Computed values

compound & space group & system & functional & remark & result & expt. \\
\hline
BaCl2 & - & (10-10) film, about 14 Å thick, with F for the outermost Cl & DFT-PBEsol & - & mean nearest-neighbour distance 2.954 Å; thickness excluding van der Waals radii 13.30 Å; nearest-neighbour separation between a substitutional atom and the host film 2.482 Å & - \\
PtNiCuAl3 & R3m & Zn-on-Al substitution (next to 3 Al, 3 Cu, 3 Ni and 1 Pt), on 1 of 12 sublattice sites & rev-vdW-DF2 & doubtful: it includes the strain energy of another functional's geometry & substitution energy 0.69 eV & - \\
Zr2N & P42/mnm & Sn-on-Zr substitution, on 1 of 16 sublattice sites & r2SCAN+rVV10 & doubtful: it includes the strain energy of another functional's geometry & substitution energy 2.92 eV & - \\
CdZnO2 & Pmc21 & (010) facet, film 6.0 angstroms in thickness & MACE-MPA-0+D3(BJ) (machine-learned potential) & - & surface energy γ 0.93 J/m^2 & - \\
CrVO4 & I41md & (110) surface, 4.6 Å film & DFT-PBE & - & IP 5.96 eV & - \\
alpha-Zr & P63/mmc & (0001) surface, 15.4 Å film & DFT-PBEsol & - & surface energy γ 1.77 J/m^2 & Zr (α (hcp), P63/mmc): mean surface energy 1.9 J/m² \\
BaAu5 & P6/mmm & Sr substituting for Ba, 1 in 6 & DFT-r2SCAN & doubtful: the k-mesh, or the interpolation on it, may be too coarse & cell parameter a 5.844 Å; c lattice constant 4.492 Å & - \\
PtNiSi & I-4m2 & - & DFT-PBE & - & cell parameter a 3.939 Å; c lattice constant 5.493 Å & - \\
HfTaNbC3 & I4mm & B substituting for C (next to 4 Hf, 1 Nb and 1 Ta), 6.67% B & revPBE & - & DOS within ~0.4 eV of EF 0.324 states/eV per atom & - \\
BaNbSbO6 & P312 & - & DFT-PBEsol & - & ΔHf -2.49 eV/atom & - \\
Sn3Ge2Si & P3m1 & - & DFT (LDA) & - & DOS within ~0.4 eV of EF 0.148 states/eV per atom & - \\
CsKTe3 & Cmc21 & - & PET-OMat-S (machine-learned potential) & - & wavenumber of the lowest-lying optical phonon at the Brillouin zone centre (negative if imaginary) 23.45 cm⁻¹ & - \\
SnGeSeTe & R3m & - & DFT-HSE06 & - & calculated Eg^dir 0.373 eV & - \\
W2NbVO8 & Cmm2 & - & MACE-MPA-0 (machine-learned potential) & doubtful: it relaxed to a cell whose proportions differ from the given one's by over 8% & θD^el 432.4 K & - \\
BiSbSTe2 & Cm & - & SevenNet-l3i5+D3(BJ) (machine-learned potential) & - & average volume per atom 29.4 Å^3/atom & - \\
TaNbN2 & P-6 & - & DFT-r2SCAN & doubtful: it includes the strain energy of another functional's geometry & ΔHf -1.38 eV/atom & - \\
W2SSe3 & P-1 & neutral Se-on-S antisite, 24-atom cell, from the pure elements & r2SCAN+D3(BJ) & - & E_form 0.54 eV & - \\
Y2Sc6AlInN10 & P1 & - & DFT (LDA) & - & average distance from Al to its 6 nearest neighbors 2.181 Å & - \\
Cd3ZnSe4 & Cm & (010) facet, film 10.5 angstroms in thickness & DFT-PBEsol & - & mean nearest-neighbour distance 2.513 Å; film thickness measured between the outermost atomic centers 9.032 Å; shortest interatomic distance 2.371 Å & - \\
Mg3SSeTe & P3m1 & (11-20) facet, film 8.6 angstroms in thickness & DFT-PBE & - & mean nearest-neighbour distance 2.515 Å; film thickness measured between the outermost atomic centers 7.423 Å; shortest interatomic distance 2.373 Å & - \\
W2MoGe2Si4 & Imm2 & (110) facet, film 9.3 angstroms in thickness & DFT-r2SCAN & doubtful: it includes the strain energy of another functional's geometry & surface energy γ 2.42 J/m^2 & - \\
MoRu & P-6m2 & Cu substituting for Ru, 1 in 18 & PET-OMat-S (machine-learned potential) & - & substitution energy 0.59 eV & - \\
Nb4C3N & P-6m2 & - & SCAN & doubtful: it includes the strain energy of another functional's geometry & ΔHf -0.50 eV/atom & - \\
ScAlN2 & C2/m & - & SevenNet-l3i5 (machine-learned potential) & - & highest Γ-point phonon frequency of the simulation cell 703.1 cm⁻¹ & - \\